First-principles data

HSE06 on r2SCAN geometries run on amorphous InGaZnO4, Zn atom (bonded to 4 O; 3.05 Å from the defect) at an O vacancy (charge +2; the missing O was bonded to 3 In and 1 Zn; nearest metals In at 2.2 Å, In at 2.4 Å, Zn at 2.5 Å, In at 2.5 Å and Zn at 3.1 Å) (remark: such values missed their lab check; a learned potential made the glass) finished: ⁶⁷Zn quadrupole coupling constant (C_Q) = -16.5 MHz